{"compound": "reaction Ru(EtCp)2(g) + SiHCl3(g) → RuSi(s) + 2 cyclo[C(CHCH3)CHCHCHCH](g) + 3 HCl(g)", "method": "RPBE//rev-vdW-DF2", "remark": "this method missed its lab check, putting depositions too far uphill", "electronic reaction energy [eV]": 3.00, "reaction free energy with each gas at 1 bar (200 °C) [eV]": 0.40, "reaction free energy with each gas at 1 bar (300 °C) [eV]": -0.08, "reaction free energy with each gas at 1 bar (400 °C) [eV]": -0.56}
{"compound": "the reaction CoCp(CO)2(g) + 2 Al(CH3)2Cl(g) + 3 H2(g) → CoAl(s) + Al(CH3)Cl2(g) + CH3CHCH2(g) + C2H4(g) + 2 CO(g) + 2 CH3(g) + CH4(g)", "method": "ωB97M-V with measured sublimation enthalpies and rev-vdW-DF2's formation energy of the solid", "remark": "this method missed its lab check", "reaction enthalpy at 298 K [eV]": 1.14}
{"compound": "a-InGaZnO (In:Ga:Zn = 2:1:1)", "system": "O atom (bonded to 1 In, 1 Ga and 2 Zn; 3.45 Å from the defect) at an O vacancy holding one H (charge +1; as H on metal; the missing O was bonded to 3 In and 1 Zn; nearest metals In at 1.9 Å, In at 2.5 Å, Zn at 2.6 Å, In at 2.7 Å and In at 3.3 Å)", "method": "DFT (r2SCAN)", "remark": "not checked against measurements; a learned potential made the glass; includes a lasting rearrangement of the glass; without the cell's charged background, about 0.2 eV higher per unit of positive charge; with the core hole its sign may differ", "initial-state O 1s binding-energy shift (relative to its element's mean in the defect-free film) [eV]": -0.19, "initial-state O 1s binding-energy shift (relative to the same atom without the defect) [eV]": -0.09}
{"compound": "AlMe3 adsorbed on fluorinated monoclinic HfO2(001), with 7.6 bridging F per nm²", "system": "coverage 0.95 per nm², intact", "method": "HSE06-D3//r2SCAN+rVV10", "remark": "not checked against measurements; one of several forms of this termination; counts from the monomer, though the vapour can be largely dimers; the surface is metastable, as it has a lower form", "adsorption energy (negative if bound) [eV]": -1.84}